Calculated properties

| crystal | symmetry | case | theory | remark | result |
|---|---|---|---|---|---|
| melt-quenched amorphous InGaZnO4 (quench rate 270 K/ps) | - | O atom (bonded to 1 In and 2 Ga; 3.31 Å from the defect) at an O vacancy with one H 2.7 Å away (charge -1; as H on metal; the missing O was bonded to 1 In, 1 Ga and 1 Zn; the metals nearest to the vacant site are In at 1.3 Å, Ga at 1.6 Å, Zn at 2.7 Å, In at 3.1 Å and Ga at 3.4 Å) | LAK on r2SCAN geometries | such values missed their lab check; a learned potential made the glass; metals trap two of the electrons, and in HSE06 such forms are almost never as stable as charge +1 | nuclear quadrupole coupling constant C_Q of ¹⁷O 4.17 MHz |
| diamond-cubic Ge | Fd-3m | W_Ge defect, lattice fixed at experiment, 0 charge state, S = 1, symmetry close to Td | PBEsol on HSE06 geometries | - | net spin magnetization summed over all Ge sites 0.51 electrons; net spin magnetization summed over all W sites 1.49 electrons |
| w-AlN | - | Cr_Al defect, -1 charge state with 4 unpaired e⁻ | GGA-PBEsol | sensitive to a small gap between the defect's levels | on-site force constant of Cr along the softest direction 7.0 eV/Å²; middle eigenvalue of the on-site force-constant matrix of Cr 7.0 eV/Å²; Cr self-force constant along the stiffest principal axis 16.5 eV/Å² |
| gas-phase dissociative electron attachment e⁻ + MnEt(CO)5 → MnEt(CO)4⁻ (rearranged) + CO | - | - | ωB97M-V//ωB97X-D3(BJ) | not checked against measurements | 0 K thermochemical threshold energy -0.41 eV |
| reaction of aqueous OH⁻ and N(CH3)4⁺ with Si(SiH3)2(OH)-H that breaks its Si-H bond (a cluster representing silicon) | - | associative mechanism, 3 additional explicit waters, preformed etchant complex at 1 mol/L | r2SCAN-D4/SMD//B3LYP-D4 | this method missed its lab check; the change with temperature is unreliable; rough, as its top isn't a saddle | log10 of the Eyring rate constant per bond (s⁻¹) at 80 °C and 1 M preassociated etchant 3.7 |
| Si3H8* → SiH3SiH2* + SiH3* on I-precovered, Si-terminated NbSi2(10-12) (5.2 I/nm²) | - | in-plane cell area 1.53 nm² | r2SCAN+rVV10//rev-vdW-DF2 | the same calculation in rev-vdW-DF2 missed its lab check on clean surfaces' barriers; DFT didn't follow the whole path | TS energy vs. gas-phase reactant 0.41 eV |
| C-type Y2O3 | - | O_i defect, M_tot = 0 μ_B at q = 0, M_tot = 1 μ_B at q = -1, metastable state at q = 0 | DD-r2SCAN | a lower electronic state was found; one charge is never the lowest (negative U); one vibration describes it poorly; from an extrapolated curve; such barriers missed their lab check, and real ones can be far lower | nonradiative electron capture barrier in the Marcus approximation, charge state 0 before capture 0.00 eV |
| amorphous 1:1:2 indium-gallium-zinc oxide | - | Zn atom (bonded to 4 O; 2.41 Å from the defect) at interstitial H (charge -1; as a hydroxyl; nearest metals Zn at 2.2 Å, In at 2.4 Å, Zn at 2.4 Å, Zn at 2.7 Å and Zn at 3.0 Å) | LAK on r2SCAN geometries | such values missed their lab check; a learned potential made the glass; it may ionize in a larger cell; metals trap two of the electrons, and in HSE06 such forms are almost never as stable as charge +1 | ⁶⁷Zn NQCC (C_Q) 23.8 MHz |
| ordered In0.25Al0.75As | P-43m | Gd_In defect, ordered alloy, at the chemical-potential limit that minimizes the defect formation energy, μ_Gd = -3.61 eV and μ_In = -0.78 eV referenced to the elements | r2SCAN with HSE06 band edges | the guest's 4f shell is frozen; not checked against measurements | defect formation energy of the 0 charge state for EF at the valence band edge 2.12 eV; E_form (EF at midgap) 2.12 eV |
| ordered Hf0.5Zr0.5O2 | Pc | Mg_Hf-H_i pair, net spin moment: 0 μB for charge +1, 1 μB for charge 0 | r²SCAN | one charge is never the lowest (negative U); one vibration describes it poorly; the host also self-traps holes; such barriers missed their lab check, and real ones can be far lower | classical hole trapping barrier from configuration-coordinate potential energy curves, defect charge 0 before capture 0.61 eV |
| an O vacancy with added H and OH near the interface of SiO2 on the polar faces of 4H-SiC | - | 0.9 Å into the amorphous SiO2 from interface 1, the Si face, (0001), of 4H-SiC against SiO2 | HSE06 | one site in one model | net spin magnetic moment in charge state -2 0.00 Bohr magnetons |
| oxygen vacancy near the a-La2O3/a-SiO2 interface | - | at a depth of 1.5 Å in amorphous La2O3 from interface 2, 4-fold coordinated by La | HSE06 | one site in one model; the glass itself may hold the carrier; a lower electronic state wasn't relaxed; the defect moves or rebonds away from this site; not converged with the cell's size; this method missed its lab check | (0/-1) charge transition level above the a-La2O3 VBM 3.94 eV; trap depth below the conduction band of amorphous La2O3, 0/-1 transition 0.78 eV; (0/-1) charge transition level above the a-SiO2 VBM 6.08 eV; trap depth below the conduction band of amorphous SiO2, 0/-1 transition 1.39 eV |